First-principles data

formula	space group	theory	isochoric specific heat at 298 K [J/(g K)]
CuScOTe	P4/nmm	DFT (r2SCAN)	0.353
orthorhombic Ba(NO₃)Cl	Pnma	DFT (r2SCAN)	0.458
tetragonal Mg₄MnTe₄S	I4̄	r2SCAN+rVV10	0.335
monoclinic GeBr₂F₁₀	P2₁/c	r2SCAN+rVV10	0.628
rhombohedral MnPtF₆	R3̄	r2SCAN+U	0.454
hexagonal K₆InTe₄Cl	P6₃mc	r2SCAN+rVV10	0.327
orthorhombic CsTmCoS₃	Cmcm	r2SCAN+rVV10	0.303
triclinic MgGaAlTe₂Se₂	P1	r2SCAN+rVV10	0.304
monoclinic Nd₃Si₂S₈I	C2/c	DFT (r2SCAN)	0.352
trigonal SrMgZnF₆	P3̄1c	DFT (r2SCAN)	0.661
orthorhombic IO₂F	P2₁2₁2₁	r2SCAN+rVV10	0.444
rhombohedral BaSn₄(PO₄)₆	R3̄	DFT (r2SCAN)	0.480
triclinic Sr₄Zr₄O₁₁	P1	DFT (r2SCAN)	0.443
orthorhombic BaCu₂O₃	Cmmm	DFT (r2SCAN)	0.404
Li4Sr3Ge2N6	C2/m	DFT (r2SCAN)	0.554
tetragonal Ag₂InBSe₄	I4̄	DFT (r2SCAN)	0.278
orthorhombic SmBr₃	Cmcm	r2SCAN+rVV10	0.249
triclinic MnAlO₃	P1̄	r2SCAN+U	0.668
tetragonal La₂Ag₂O₂TeSe	P4mm	DFT (r2SCAN)	0.253
NASICON-type AgTi₂(PO₄)₃	-	DFT (r2SCAN)	0.607
HP2-SiS2	P21/c	DFT (r2SCAN)	0.657
1T-ZrS₂	-	r2SCAN+rVV10	0.434
orthorhombic BaSrTa₂O₇	Immm	DFT (r2SCAN)	0.313
tetragonal MgHgCd₂S₄	I4̄2m	r2SCAN+rVV10	0.316